{"formula": "aqueous [Ag(SO4)(H2O)3]⁻", "case": "distorted tetrahedral, singlet, ligand bound by 1 sulfuryl O; ligand, in any protonation state: sulfate", "xc": "B3LYP-D4/C-PCM with no outer waters", "remark": "a structure keeps a stray imaginary mode", "maximum harmonic frequency ω_max [1/cm]": 3829}
{"formula": "C₂H₂(ads) → CHC(ads) + H(ads) on IrAl(110) with mixed Al/Ir termination", "xc": "harmonic transition-state theory on RPBE//rev-vdW-DF2", "log10(k_f/s⁻¹) at 200 °C": -2.6, "log10(k_f/s⁻¹) at 300 °C": 0.3, "log10(k_f/s⁻¹) at 400 °C": 2.4, "log10 of the reverse rate constant in s⁻¹ at 300 °C, per site at unit coverages": 3.4, "log10 of the reaction probability per gas-surface collision at 300 °C": -0.1}
{"formula": "monoclinic gallium oxide", "sg": "C2/m", "case": "prototype: β-Ga2O3, cell: b < c < a, beta = 104°, compression ∥ [100], other σ_ij = 0", "xc": "r²SCAN", "Ga-O bond length (most elongated or least shortened bond) under a compressive strain of 0% [Å]": 1.947, "Ga-O bond length (most elongated or least shortened bond) under a compressive strain of 0.8% [Å]": 1.950, "Ga-O bond length (most elongated or least shortened bond) under a compressive strain of 2% [Å]": 1.955, "Ga-O bond length (most elongated or least shortened bond) under a compressive strain of 4% [Å]": 1.967, "Ga-O bond length (most elongated or least shortened bond) under a compressive strain of 6% [Å]": 1.983, "Ga-O bond length (most elongated or least shortened bond) under a compressive strain of 8% [Å]": 2.002}
{"formula": "clean β-Si₃N₄(0001) surface", "case": "O atom (in CH3O; bonded to C, and to Si of the surface) of reacted MeOH (split into CH3O (on Si) and H (on N)), surface coverage 0.67 nm⁻²", "xc": "HSE06 ΔSCF on r2SCAN+rVV10 geometries", "remark": "its lab check passed, but had no case like this; the surface is metastable, as it has a lower form; other products may be lower", "O 1s binding energy (referenced to the vacuum level of the adsorbate-free surface, calibrated to one measured line) [eV]": 537.25}
{"formula": "gaseous TiOI2", "case": "name: diiodooxotitanium", "xc": "ωB97M-V//ωB97X-D3(BJ)", "Ti 3d character of the excess-electron orbital in the relaxed anion [%]": 82, "Ti 4s character of the excess-electron orbital in the relaxed anion [%]": 10, "root-mean-square radius of the excess electron's orbital at the optimized anion geometry [Å]": 1.3}
{"formula": "m-hafnium oxide", "case": "Bᵢ, in the q = -1 charge state", "xc": "r²SCAN", "Bader partial charge q on one oxygen atom lying 2.8 Å from the defect center [e]": -1.36, "O QTAIM charge (single atom, 2.9 Å from the defect centre, lower-valued of 2 site types there) [e]": -1.35, "O QTAIM charge (single atom, 2.9 Å from the defect centre, higher-valued of 2 site types there) [e]": -1.29, "mean Bader charge on 2 O atoms at 3.0 Å from the defect centre [e]": -1.35, "mean Bader charge on 2 Hf atoms at 3.1 Å from the defect centre [e]": 2.63, "Bader partial charge q on one oxygen atom lying 3.2 Å from the defect center [e]": -1.30}
{"formula": "the reaction RhCl(CO)2* → RhCl(CO)* + CO* on Rh(111) precovered with 6.0 Cl per nm²", "case": "1.01 nm² cell", "xc": "RPBE//rev-vdW-DF2", "remark": "any barrier to entering the layer is left out", "transition-state energy relative to the gas-phase reactant [eV]": 0.05}
{"formula": "reaction Ru(Me-amd)(CO)* → Ru(CO)* + Me-amd* on Ru(0001)", "case": "Me-amd: N,N'-dimethylacetamidinate", "xc": "RPBE//rev-vdW-DF2", "remark": "this method puts whole depositions too far uphill", "ΔE_rxn (species adsorbed separately) [eV]": 0.23}